DFT results

Formula, System, Method, Remark, Result
the reaction HI* → H* + I* on Ru(0001) precovered with 11.8 F per nm², 1.02 nm² cell, harmonic transition-state theory on RPBE//rev-vdW-DF2, "the reactant is unbound in this method, so this means little", log₁₀ of the forward rate constant k_f (s⁻¹) at 200 °C 7.1; log₁₀ of the forward rate constant k_f (s⁻¹) at 300 °C 8.2; log₁₀ of the forward rate constant k_f (s⁻¹) at 400 °C 8.9
"elementary step Si2Cl6* → SiCl2SiCl3* + Cl* on CoSi2(111) (Si termination) with 1,4-diisopropyl-1,4-diazabutadiene pre-adsorbed at 0.7 per nm²", "1.49 nm² cell, iPr-dad: 1,4-diisopropyl-1,4-diazabutadiene", harmonic transition-state theory on r²SCAN+rVV10//rev-vdW-DF2, "the same calculation in rev-vdW-DF2 missed its lab check on clean surfaces' barriers; may be too fast, as any rise to the separated fragments isn't counted", "log₁₀ of the forward rate constant k_f (s⁻¹) at 200 °C 1.2; log₁₀ of the forward rate constant k_f (s⁻¹) at 300 °C 3.1; log₁₀ of the forward rate constant k_f (s⁻¹) at 400 °C 4.4; log10 γ (reaction probability per gas-phase collision with the surface, no blocking by the layer, 300 °C) -8.1"
Si3H8 adsorbed on the Si-terminated NbSi2(10-12) surface pre-covered by 6.5 Br nm⁻², slab area 1.53 × 10⁻¹⁴ cm² per cell, r²SCAN+rVV10//rev-vdW-DF2, "a rough estimate, and no saddle", "energy for the molecule to squeeze through the adlayer, with the gas-phase molecule as zero 0.83 eV"
amorphous In-Zn mixed oxide with a molar In-to-Zn ratio of 5:1, "O atom (bonded to 3 In and 1 Zn; 3.15 Å from the defect) at an O vacancy with one H 2.1 Å away (charge -1; as H on metal; the missing O was bonded to 3 In; the metals nearest to the vacant site are In at 1.7 Å, In at 1.8 Å, In at 2.2 Å, In at 3.6 Å and In at 3.9 Å)", HSE06 on r²SCAN geometries, "such values missed their lab check; a learned potential made the glass; the structure isn't a minimum in HSE06; metals trap two of the electrons, and in HSE06 such forms are almost never as stable as charge +1", electric quadrupole coupling constant C_Q of the O-17 nucleus -0.63 MHz